Sn at the (112̄1)[11̄00] symmetric tilt grain boundary of hcp Ru (solute concentration at the boundary of 1 atom/0.84 nm²) was studied in r²SCAN (remark: not checked against measurements; the host has moments that may be an artifact), where its energy change on moving the solute from a substitutional site in bulk Ru to its most stable site on either fracture surface equals -3.15 eV.